Simulation summary

1. the reaction Ir(acac)2* + O* → Ir(acac)* + CH3C(O)2CHC(CH3)O* on Ir(211), acac: acetylacetonate: rev-vdW-DF2 (remark: this method missed its lab check; the barrier may be far too high, as the path may not begin at the reactant's lowest pose) activation energy relative to the separately adsorbed reactants 2.25 eV
2. gas-phase abstraction Pt(MeCp)(CH3)3 + H → Pt(MeCp)(CH2)(CH3)2 + H2: ωB97X-D3(BJ) Pt Hirshfeld charge (first product) 0.49 e, distance between the two newly bonded H atoms in the second product 0.76 angstrom, H–H Mayer bond order (newly formed bond, second product) 1.00
3. SiCl2I2(ads) → SiClI2(ads) + Cl(ads) on TiSi(210) (Si termination, b < c < a setting): r2SCAN+rVV10//rev-vdW-DF2 (remark: the same calculation in rev-vdW-DF2 missed its lab check; it probably has a faster way to split; no saddle was found on the path) energy of the highest point on the proposed path relative to the gas-phase reactant -1.66 eV
4. Si–N bond-breaking reaction of Si(OH)3-NH2 (a cluster representing silicon nitride) with F⁻ and NH4⁺ in water, extra explicit H2O: 3, etchant: 1 mol/L, preassociated, mechanism: associative, path: alternative to lowest found: ωB97M-V/C-PCM//B3LYP-D4 (remark: this method missed its lab check; ωB97M-V's Si-N barriers are far below those from measured etch rates) Gibbs free energy barrier at 25 °C (largest rise from the reactants or any preceding minimum) 49.6 kJ mol⁻¹
5. aniline adsorbed on hydroxylated monoclinic HfO2(001), with 7.6 bridging OH per nm², undissociated, 0.95 molecules/nm²: RPA@PBEsol//r2SCAN+rVV10 (remark: not checked against measurements) E_ads (negative for stable adsorption) -1.16 eV
6. reaction Ti(CH3CH(CH3)O)(NH2)* → Ti(CH3CH(CH3)O)(NH)* + H* on N/Ti-terminated TiN(100): harmonic transition-state theory on r2SCAN+rVV10//rev-vdW-DF2 (remark: the same calculation in rev-vdW-DF2 missed its lab check on barriers; the barrier may be too low, as DFT didn't follow the whole path) base-10 logarithm of the forward reaction rate constant in s⁻¹ at 200 °C 4.9, base-10 logarithm of the forward reaction rate constant in s⁻¹ at 300 °C 6.3, base-10 logarithm of the forward reaction rate constant in s⁻¹ at 400 °C 7.3, base-10 logarithm of the per-site reverse rate constant in s⁻¹ at 300 °C and unit coverages 10.1
7. gas-phase dissociation n-C3F7I → n-C3F7 + I, parent molecule: heptafluoro-1-iodopropane: r2SCAN-D4//ωB97X-D3(BJ) (remark: not checked against measurements) BDE(0 K) 2.08 eV
8. amorphous InGaZnO_x (In/Ga/Zn molar ratio 2/2/1), O atom (bonded to 1 In, 2 Ga and 1 Zn; 2.42 Å from the defect) at interstitial H (charge -1; as H on metal; nearest metals Ga at 1.7 Å, Zn at 1.7 Å, In at 3.0 Å, Ga at 3.0 Å and In at 3.2 Å): r²SCAN (remark: such values missed their lab check; a learned potential made the glass; usually not the lowest form at this charge; includes a lasting rearrangement of the glass; the sign means little, as η is near 1) oxygen-17 quadrupolar coupling C_Q 2.98 MHz, ηQ 0.94
9. gas-phase reaction SnF2Cl2 → SnF2Cl + Cl: a collision-limit estimate on PBE0-D3(BJ) (remark: not checked against measurements) log10 of the upper-bound first-order rate constant (s⁻¹) in the high-pressure limit at 200 °C -20.6, log10 of the upper-bound first-order rate constant (s⁻¹) in the high-pressure limit at 300 °C -14.0, log10 of the upper-bound first-order rate constant (s⁻¹) in the high-pressure limit at 400 °C -9.4
10. O-covered Rh(100) at a coverage of 20.9 O atoms/nm², starting from the clean surface, reaction H2O(g) → O(surface) + H2(g), 1.15 nm² surface cell: r2SCAN+rVV10 (remark: this method missed its lab check; a rebuilt layer, which a real surface needn't reach; its electronic state is in doubt; r2SCAN+rVV10's magnetism here may be an artefact; this coverage is unstable against its neighbours, or a lower structure was missed) mean reaction energy between zero coverage and this coverage 0.90 eV
11. amorphous phase of InGaZnO4 (270 K/ps quench), O atom (bonded to 1 Ga and 2 Zn; to 1 In, 1 Ga and 2 Zn without the defect; 2.08 Å from the defect) at interstitial H (charge -1; as a hydroxyl; nearest metals Zn at 2.5 Å, Ga at 2.8 Å, In at 2.9 Å, Zn at 3.0 Å and Ga at 3.1 Å): r²SCAN (remark: such values missed their lab check; a learned potential made the glass; metals trap two of the electrons, and in HSE06 such forms are almost never as stable as charge +1; includes a lasting rearrangement of the glass) oxygen-17 quadrupolar coupling C_Q -4.04 MHz, ηQ 0.89
12. a 2-atom Pd cluster on Co(0001), lowest flat-lying form: RPBE d_min(Pd-Pd) in the cluster 2.77 angstrom, shortest bond length to surface Co 2.49 angstrom, Bader charge transfer from the cluster to the support (positive when the cluster loses electrons) -0.44 e, net spin magnetization of the cluster by Hirshfeld partitioning 0.6 Bohr magnetons, adhesion energy of the cluster to the support, without cluster relaxation energy (positive = attractive) 5.01 eV
13. gas-phase EI fragmentation pathway TaHF + e⁻ → TaF + H⁺ + 2e⁻: PBE0-D3(BJ)//ωB97X-D3(BJ) (remark: not checked against measurements; a ground state's spin is unsure) Eth (thermochemical, 0 K) 16.55 eV
14. otherwise H-covered Si(110), band of the P-H stretch of PH2 bonded to Si (2 modes per cell) at the reacting site after the step PH3(g) → PH2* + H* (at two bonded surface atoms (bare Si and bare Si)), 1.3 nm² cell: r2SCAN+rVV10 (remark: the product may have lower forms) ω_harm (intensity-weighted mean) 2392 cm^-1, fundamental frequency in the Morse oscillator model 2301 cm^-1, harmonic vibrational frequency upon H-to-D isotopic substitution 1717 cm^-1
15. a-InGaZnO (In:Ga:Zn = 1:3:2) with one O atom replaced by F, O site with d(O–Ga) = 1.89 Å and d(O–Zn) = 1.99, 1.99, 2.00 Å in the defect-free cell: DD-PBE0 (remark: a learned potential made the glass; not checked against measurements; one site in one model; the ion has left its site, so it's more like an interstitial near a neutral vacancy; includes a lasting rearrangement of the glass) charge-state transition level (-/+) under the CBM -0.19 eV
16. α-cristobalite SiO2(101) with 4.9 single silanols per nm², adsorbed product of the step O-Hf(C5H5)(NMe2)2* → O-Hf(C5H5)(NMeCH2)* + HNMe2 (earlier: HfCp(NMe2)3 binds at O-H and loses NMe2 as HNMe2), coverage 0.61 per nm²: r2SCAN on r2SCAN+rVV10 geometries (remark: the product may have lower forms) change in the vacuum energy level from the adsorbate-free to the adsorbate-covered surface -0.16 eV